* Ba2RuNbO6 (Fm-3m): r2SCAN R(450 nm) 24 %, R(550 nm) 27 %, R(633 nm) 31 %, R(650 nm) 28 %
* C<sub>14</sub>H<sub>20</sub>Cl<sub>2</sub>N<sub>4</sub>O<sub>4</sub> (P-1): r2SCAN+rVV10 second-order elastic constant C<sub>45</sub> 0.6 GPa, second-order elastic constant C<sub>46</sub> 1.2 GPa, second-order elastic constant C<sub>56</sub> 4.0 GPa
* PmOCl (P4/nmm): r2SCAN Cl quadrupolar coupling magnitude 0.739 MHz, highest-frequency Cl NQR line 0.369 MHz
* CoNiPt<sub>2</sub> (Cmmm): r2SCAN interband contribution to ε<sub>2</sub> at 3 eV 15, interband contribution to ε<sub>2</sub> at 5 eV 5.9
* Ca<sub>3</sub>Ni<sub>6</sub>Cu<sub>2</sub>Al (R-3m): r2SCAN DOS at the Fermi level 0.55 per eV per atom
* Pd<sub>15</sub>InBi<sub>4</sub> (P4/mmm): r2SCAN shortest Pd–In distance 2.82 angstrom, shortest Pd–Pd distance 2.82 angstrom, shortest Pd–Bi distance 2.85 angstrom
* Ba<sub>4</sub>Zn<sub>2</sub>Ga<sub>3</sub> (C2/m): r2SCAN second-order elastic constant C<sub>11</sub> 39.2 GPa, second-order elastic constant C<sub>12</sub> 12.2 GPa, second-order elastic constant C<sub>13</sub> 15.4 GPa, second-order elastic constant C<sub>22</sub> 52.8 GPa, second-order elastic constant C<sub>23</sub> 16.8 GPa, second-order elastic constant C<sub>33</sub> 40.9 GPa
* Ca<sub>3</sub>Ta<sub>2</sub>O<sub>8</sub> (Cmce): r2SCAN shifted to the HSE06 gap long-wavelength limit of the optical refractive index n<sub>∞</sub> 1.82, ε<sub>inf</sub> 3.30, refractive index n (λ = 589 nm) 1.84, birefringence in the long-wavelength limit 0.032, Δn at 589 nm 0.033, Abbe number 45